Q: What does HSE06 give for CsGeO6Cl (#149) (uniaxially strained by +1.6% along [11-20])?
A: The calculated band gap E_g is 4.11 eV.

Task: estimate the WC result for TiC (#187) (cell parameters taken from WC).
Answer: calculated band gap E_g 0.00 eV

Q: What does DD-RSH-CAM give for C2H8FN4O4P (#9) (uniaxially strained by -0.5% along [001])?
A: The calculated band gap E_g is 9.63 eV.

In experiments on unstrained ZrSi (phase not stated), the band gap is 0 eV (metallic, no gap).
Q: What does OFR2 give for β-ZrSi (uniaxial [001] strain of -3%, laterally clamped)?
A: The calculated band gap E_g is 0.00 eV.

Q: What does HSE06 give for Ga2STe2 (#44) ((100) biaxial strain, ε = -1.5%)?
A: The calculated band gap E_g is 2.21 eV.

Q: What does HSE06 give for ordered Zn0.6Hg0.4S0.2Te0.8 (#160) (cell parameters taken from Cd3Hg2STe4)?
A: The calculated band gap E_g is 0.41 eV.

Q: What does r2SCAN give for IrSi2 (#12)?
A: The calculated band gap E_g is 0.00 eV.

Q: What does r2SCAN give for Pd6Au5In (#10)?
A: The calculated band gap E_g is 0.00 eV.

Measurements on unstrained GeS2 (amorphous) find an optical gap of 3.2 eV (298 K, approximate).
Q: What does RS-DDH give for GeS2 (#122) (uniaxial [001] strain of +3%, laterally clamped)?
A: The calculated band gap E_g is 4.15 eV.

Q: What does MS0 give for ordered Hf0.6Ti0.4Se1.8Te0.2 (#156) (under an applied pressure of 4.5 GPa)?
A: The calculated band gap E_g is 0.00 eV.

Q: What does HSE06 give for Fr2Sb3 (Fmmm) (on the lattice of Fr2Bi3)?
A: The calculated band gap E_g is 0.23 eV.

Measurements on SiSe2 (phase not stated) find a band gap of 2.4 eV.
Q: What does DSH give for SiSe2 (#72)?
A: The calculated band gap E_g is 3.60 eV.

Task: estimate the TASK result for Cu3P (Pm-3m).
Answer: calculated band gap E_g 0.92 eV

Q: What does HSE06 give for IrMn (P4/mmm) (+3.6% shear strain between [110] and [001])?
A: The calculated band gap E_g is 0.00 eV.

Task: estimate the HSE06 result for Mg2Hg2SSe3 (R3m) (+1.5% uniaxial strain along [1-100], other dimensions held).
Answer: calculated band gap E_g 0.89 eV

Task: estimate the HSE12s result for ordered LuAs0.25P0.75 (#221).
Answer: calculated band gap E_g 0.00 eV

Task: estimate the ωB97X result for AlB2N2P (#156) (under an applied pressure of 2 GPa).
Answer: calculated band gap E_g 5.62 eV

Task: estimate the HSE06 result for Cs2TlCl5 (#107) (uniaxially strained by -0.75% along [110]).
Answer: calculated band gap E_g 3.61 eV

Q: What does HSE06 give for HfTi5Ga2O2 (Amm2)?
A: The calculated band gap E_g is 0.00 eV.

Q: What does GW (G₀W₀@r²SCAN) give for La2PbI2 (#166) ((001) biaxial strain, ε = +1%)?
A: The calculated band gap E_g is 0.68 eV.

Q: What does DD-PBE0 give for C3H7AsO2 (#2)?
A: The calculated band gap E_g is 7.43 eV.

Q: What does r2SCAN give for Hf2PtSi2 (#12)?
A: The calculated band gap E_g is 0.00 eV.

Task: estimate the SCAN result for VMoPtNi (#47).
Answer: calculated band gap E_g 0.00 eV

Q: What does PBE0 give for CdGePSb (P1) (P1 order with 58% unlike pairs)?
A: The calculated band gap E_g is 1.13 eV.